Simulation summary

monoclinic O3 Si1 Sr1 [Cm, monoclinic]; DFT-PBE; magnetic moment 0.00 μB per atom
tetragonal Na1 Te1 [P4_2/mcm, tetragonal]; DFT-r2SCAN; density 3.69 g/cm³; cohesive energy 2.40 eV/atom; states at Fermi level 0.31 per eV per atom
tetragonal Ag1 S2 Y1 [I4_1md, tetragonal]; DFT-r2SCAN; density 4.93 g/cm³; energy above competing phases 21 meV/atom; cohesive energy 4.77 eV/atom
tetragonal Hg1 Pd4 Sn1 Zn2 [P4/mmm, tetragonal]; DFT-r2SCAN; bulk modulus 142 GPa
cubic Ru2 Si1 Te4 [Fd-3m, cubic]; DFT-r2SCAN; formation energy -0.03 eV per atom
orthorhombic Mn1 O4 Se1 [Pnma, orthorhombic]; r2SCAN+U+rVV10; formation energy -1.28 eV per atom
Cs2ReSe4 [Pnma]; r2SCAN+rVV10; density 5.18 g/cm³; energy above competing phases 63 meV/atom; cohesive energy 3.75 eV/atom; states at Fermi level 0.47 per eV per atom
RbAs [P21/c]; r2SCAN+rVV10; magnetic moment 0.00 μB per atom
monoclinic Co2 Ge1 Li2 S5 [C2, monoclinic]; DFT-PBEsol; density 3.33 g/cm³
rutile-type TaO2; DFT-r2SCAN; formation energy -2.81 eV per atom
orthorhombic Sb [Imma, orthorhombic]; r2SCAN+rVV10; magnetic moment 0.00 μB per atom
LaCo [P63/mmc]; DFT-r2SCAN; volume 23.4 Å³ per atom
cubic Br6 Cu1 Rb2 Rh1 [Fm-3m, cubic]; HSEsol; formation energy -1.08 eV per atom
tetragonal Co1 Ga4 Lu1 Zn1 [P4/mmm, tetragonal]; DFT-r2SCAN; magnetic moment 0.00 μB per atom
CO [P213]; r2SCAN+rVV10; magnetic moment 0.00 μB per atom
Rb4Co3O8 [P-4]; r2SCAN+U; density 4.00 g/cm³; energy above competing phases 158 meV/atom
rhombohedral Cu5 Ge5 Lu2 Sc3 [R3m, rhombohedral]; DFT-r2SCAN; volume 17.1 Å³ per atom
orthorhombic Cl3 K1 Mn1 [Pnma, orthorhombic]; r2SCAN+rVV10; volume 23.7 Å³ per atom
monoclinic Cs1 In1 Sb2 [C2/m, monoclinic]; r2SCAN+rVV10; shear modulus 15 GPa; Young's modulus 36 GPa
LaBiMn2O6 [R32], u: 10.0, double counting: following, kelvin: 600; PBEsol+DMFT at 600 K with U = 10 eV; magnetic ions' share of the states at the poorer edge of the gap by DMFT, taken as 0 if there is no gap or a wide band sets it 0.0 %
cubic Gd1 Si2 [Fd-3m, cubic]; DFT-r2SCAN; largest atomic moment 7.28 μB; magnetisation 1.62 T; size of the spin polarisation at Fermi level 12 %; lead of parallel spins over the best other order 35 meV per magnetic atom
orthorhombic Br4 Na2 Ni1 [Cmmm, orthorhombic]; DFT-HSE06; computed least direct gap 3.79 eV
dolomite-type LuCr(BO3)2; r2SCAN+U (remark: the magnetic order is undecided); largest atomic moment 2.48 μB; magnetisation 0.35 T; lead of parallel spins over the best other order 0.0 meV per magnetic atom
monoclinic Li1 Lu1 O4 Pb1 [Cc, monoclinic]; DFT-r2SCAN; magnetic moment 0.00 μB per atom
triclinic Eu3 I8 Sn1 [P1, triclinic]; r2SCAN+rVV10 (remark: the magnetic order is undecided); magnetic moment 1.75 μB per atom
orthorhombic Fe1 K2 Mn2 S4 [Ccce, orthorhombic]; DFT-PBE; computed least direct gap 0.35 eV
monoclinic Br2 C7 Fe1 [P2/m, monoclinic]; r2SCAN+rVV10; density 2.69 g/cm³; energy above competing phases 50 meV/atom; cohesive energy 6.35 eV/atom; states at Fermi level 0.07 per eV per atom
monoclinic Co2 Fe1 Li1 S4 [C2, monoclinic]; r2SCANh; magnetic moment 0.00 μB per atom
TlBiFeO3Br [P4/nmm]; r2SCAN+U+rVV10; formation energy -1.27 eV per atom
BaCa(CO3)2 [R32]; DFT-HSE06; formation energy -2.34 eV per atom
tetragonal Ag2 Hg1 O2 [P4_12_12, tetragonal]; DFT-HSE06; magnetic moment 0.00 μB per atom
K2MnO3 [C2/c]; r2SCAN+U; computed band gap 2.72 eV